Simulation summary

PET-MAD-S 1.6 (machine-learned potential) gives Ba2CaNbO6 (C2/m) (-4.5% uniaxial strain along [100]) a lowest zone-centre optic mode frequency (negative when imaginary) of 30.91 cm⁻¹.
GGA-PBEsol gives CaYAgIn (F-43m) a lowest zone-centre optic mode frequency (negative when imaginary) of 62.72 cm⁻¹ and an electronic mean free path at T = 300 K of 4.814 nm.
EAM (force field) predicts that Co4PtNi (P6/mmm) (at 12 GPa) has a lowest zone-centre optic mode frequency (negative when imaginary) of -103.5 cm⁻¹.
GGA-PBEsol predicts that Cd3HgZn2Te6 (Cm) ((100) biaxial strain, ε = +3%) has a lowest zone-centre optic mode frequency (negative when imaginary) of 26.79 cm⁻¹.
GGA-PBEsol predicts that W3NbRh2 (Fmm2) has a lowest zone-centre optic mode frequency (negative when imaginary) of -40.22 cm⁻¹.
BEEF-vdW predicts that MgAg2Sn (P4/mmm) has a lowest zone-centre optic mode frequency (negative when imaginary) of 68.05 cm⁻¹.
rVV10 gives Ni2Te (Cmcm) ((010) biaxial strain, ε = +0.5%) a lowest zone-centre optic mode frequency (negative when imaginary) of 73.65 cm⁻¹.
PET-OMAD-S (machine-learned potential) predicts that In4AlP4Sb (Imm2) (+1.5% strain along the [010] axis, no transverse cell relaxation) has a lowest zone-centre optic mode frequency (negative when imaginary) of 41.21 cm⁻¹.
SevenNet-0 (machine-learned potential) predicts that Ca2LaTaO6 (C2/m) has a lowest zone-centre optic mode frequency (negative when imaginary) of 48.65 cm⁻¹.
EAM (force field) predicts that TiTaW6 (Amm2) has a lowest zone-centre optic mode frequency (negative when imaginary) of 111.8 cm⁻¹.
MACE-MPA-0 (machine-learned potential) gives ZrCu2 (P2_1/m) (at the lattice parameters of ZrGe2) a lowest zone-centre optic mode frequency (negative when imaginary) of 13.62 cm⁻¹.
HISS gives LaAl2Si2 (P-3m1) ((0001) biaxial strain, ε = +1%) a lowest zone-centre optic mode frequency (negative when imaginary) of 138.3 cm⁻¹.
r²SCAN gives BaCaF4 (Cmcm) a lowest zone-centre optic mode frequency (negative when imaginary) of -97.02 cm⁻¹, an average electronic part of the relative permittivity of 2.119 and a polarization-averaged long-wavelength refractive index of 1.456.
GGA-PBEsol gives Ta2NbPt (Fm-3m) a lowest zone-centre optic mode frequency (negative when imaginary) of 121.6 cm⁻¹, an electron-phonon mass enhancement parameter λ of 0.805 and an electronic mean free path at T = 300 K of 2.502 nm.
GGA-PBEsol gives TiNbWAl (P4mm) (under an applied pressure of 7.5 GPa) a lowest zone-centre optic mode frequency (negative when imaginary) of 166.4 cm⁻¹.
GGA-PBEsol gives nickel monogermanide (NiGe) (P2_13) (at the lattice parameters of NiSi) a lowest zone-centre optic mode frequency (negative when imaginary) of 106.4 cm⁻¹.
r²SCAN predicts that Zn2GeO4 (Cmmm) (on the lattice of Zn2SnO4) has a lowest zone-centre optic mode frequency (negative when imaginary) of -105.0 cm⁻¹.
r²SCAN gives Cu2In (Cmcm) ((001) biaxial strain, ε = +1%) a lowest zone-centre optic mode frequency (negative when imaginary) of 71.77 cm⁻¹.
EAM (force field) gives Zr8Co2NiPd (P422) a lowest zone-centre optic mode frequency (negative when imaginary) of 80.01 cm⁻¹.
PET-OMAD-S (machine-learned potential) gives CdGaSbSe (R3m) a lowest zone-centre optic mode frequency (negative when imaginary) of 38.10 cm⁻¹.
SevenNet-0 (machine-learned potential) gives Pb4SiGe3 (P3m1) (-2.25% biaxial strain in the (10-10) plane) a lowest zone-centre optic mode frequency (negative when imaginary) of 11.46 cm⁻¹.
GGA-PBEsol gives Be4ZrTi (Immm) ((001) biaxial strain, ε = +1%) a lowest zone-centre optic mode frequency (negative when imaginary) of 81.35 cm⁻¹.
PBE0 predicts that AgCd2InS4 (I-42m) (under an applied pressure of 1.5 GPa) has a lowest zone-centre optic mode frequency (negative when imaginary) of 44.61 cm⁻¹.
r2SCAN+D3(BJ) predicts that TiSnS2Se2 (P-3m1) (at the lattice parameters of TiPtS2Se2) has a lowest zone-centre optic mode frequency (negative when imaginary) of 41.75 cm⁻¹.